First-principles data

monoclinic ordered ZrSe0.75Te1.25 [Pm], two-dimensional (2D) nanosheet, number of layers: 1 by r2SCAN+SOC → near-Fermi-level density of states (DOS, window half-width ≈ 0.2 eV) 0.126 states/eV per atom